With rVV10, we obtain for trigonal InB2N2P (space group P3m1, #156) (remark: without LO-TO splitting) an ω_max(Γ) of 921 cm^-1.

Calculations on cubic NbCo2Zn (space group Fm-3m, #225) with r2SCAN meta-GGA (remark: without LO-TO splitting) yield an ω_max(Γ) of 234 cm^-1.

With r2SCAN meta-GGA, we obtain for orthorhombic AlB2N3 (space group Imm2, #44) (remark: without LO-TO splitting) an ω_max(Γ) of 956 cm^-1.

With r2SCAN meta-GGA, we obtain for tetragonal V2WIn (space group P4/mmm, #123) (using the Ti2WIn cell parameters) (remark: doubtful; without LO-TO splitting) an ω_max(Γ) of 248 cm^-1.

Calculations on tetragonal CuIn4AlSe8 (space group P-42m, #111) with r2SCAN meta-GGA (remark: without LO-TO splitting) yield an ω_max(Γ) of 362 cm^-1.

With PET-OMAD-S (machine-learned potential), we obtain for orthorhombic Mg5SSe4 (space group Immm, #71) (remark: without LO-TO splitting) an ω_max(Γ) of 302 cm^-1.

With DFT (PBEsol), we obtain for hexagonal LiAuGe2 (space group P-6m2, #187) (remark: without LO-TO splitting) an ω_max(Γ) of 400 cm^-1.

With PET-OMAD-S (machine-learned potential), we obtain for trigonal MgCd2S2Te (space group P3m1, #156) (under 6 GPa) (remark: without LO-TO splitting) an ω_max(Γ) of 354 cm^-1.

Calculations on orthorhombic TiPtNi2 (space group Cmcm, #63) with DFT (PBEsol) (remark: without LO-TO splitting) yield an ω_max(Γ) of 268 cm^-1.

With GFN1-xTB (tight binding), we obtain for trigonal GaAl5SbAs5 (space group P3m1, #156) (under biaxial strain of -3% in the (0001) plane) (remark: without LO-TO splitting) an ω_max(Γ) of 423 cm^-1.

Calculations on rhombohedral Zn5SSe4 (space group R3m, #160) (under biaxial strain of +1.2% in the (11-20) plane) with r2SCAN meta-GGA (remark: without LO-TO splitting) yield an ω_max(Γ) of 310 cm^-1.

With DFT (PBEsol), we obtain for hexagonal Hf6PtAl2 (space group P-62m, #189) (under 8 GPa) (remark: without LO-TO splitting) an ω_max(Γ) of 343 cm^-1.

With DFT (PBEsol), we obtain for cubic Ru2AlSi (space group Fm-3m, #225) (+0.5% strain applied along the [110] axis) (remark: without LO-TO splitting) an ω_max(Γ) of 357 cm^-1.

Calculations on monoclinic niobium pentoxide (space group C2/m, #12) (under uniaxial strain of +3% in the [001] direction, other dimensions fixed) with DFT (PBEsol) (remark: without LO-TO splitting) yield an ω_max(Γ) of 934 cm^-1. Measurements on unstrained Nb2O5 (N, C2/m) find a highest zone-centre phonon of 995 cm⁻¹ (298 K).

Calculations on OsO4 (space group I-42m) (at 4 GPa) with HSE06+D3 (remark: without LO-TO splitting) yield an ω_max(Γ) of 1075 cm^-1.

Calculations on HfPtS2Se2 (space group P3m1) with r²SCAN+D3(BJ) (remark: without LO-TO splitting) yield an ω_max(Γ) of 326 cm^-1.

Calculations on tetragonal Au2InSi3 (space group P-4m2, #115) with DFT (PBEsol) (remark: without LO-TO splitting) yield an ω_max(Γ) of 289 cm^-1.

Calculations on orthorhombic CdSb2 (space group Pna21, #33) with DFT (PBEsol) (remark: without LO-TO splitting) yield an ω_max(Γ) of 182 cm^-1.

Calculations on monoclinic BaO4 (space group P2/m, #10) (using the CaO4 cell parameters) with r²SCAN+D3(BJ) (remark: without LO-TO splitting) yield an ω_max(Γ) of 1437 cm^-1.

With r2SCAN meta-GGA, we obtain for ZnSnO3 (space group R32) (remark: without LO-TO splitting) an ω_max(Γ) of 675 cm^-1.

Calculations on orthorhombic Ag5Cu (space group Pmmm, #47) with MACE-MPA-0 (machine-learned potential) (remark: without LO-TO splitting) yield an ω_max(Γ) of 156 cm^-1.

With GAM, we obtain for Ga3AlAs2Sb2 (space group R3m) (+1% uniaxial strain along [1-100]) (remark: without LO-TO splitting) an ω_max(Γ) of 327 cm^-1.

Calculations on monoclinic InGa3SbAs3 (space group Pm, #6) with MACE-MPA-0 (machine-learned potential) (remark: without LO-TO splitting) yield an ω_max(Γ) of 234 cm^-1.

Calculations on tetragonal MgCdGe2As4 (space group I-4, #82) (-1% strain applied along the [100] axis) with PBE0 (remark: without LO-TO splitting) yield an ω_max(Γ) of 298 cm^-1.